{"formula": "amorphous HfO2 surface bearing 6.7 OH groups per nm²", "case": "tetrakis(dimethylamido)hafnium adsorbed on a full inhibitor layer of benzotriazole (bound by benzotriazole + OH* → C6H4N3* + H2O; 4.2 per nm²), less one molecule per cell,, 1.19 nm² supercell", "xc": "optB88-vdW//r2SCAN+rVV10", "remark": "not checked against measurements; one patch of a glass that a learned potential made", "energy of molecular adsorption, with negative values meaning bound [eV]": -1.05}